Within r2SCAN+U, rhombohedral Mg₂FeSbO₆ (R3, no. 146) is found to have a distance between the nearest antimony and oxygen atoms of 1.96 Å, a distance between the nearest iron and oxygen atoms of 1.97 Å and a distance between the nearest magnesium and oxygen atoms of 2.03 Å.

hexagonal HfRuSi (P6̄2m, no. 189) was studied in r2SCAN meta-GGA, where its distance between the nearest ruthenium and silicon atoms equals 2.45 Å and its distance between the nearest hafnium and silicon atoms equals 2.71 Å.